DFT results

WTiC2 (P-6m2) / SCAN / average band velocity magnitude at E$_F$ 6.336 10⁵ m/s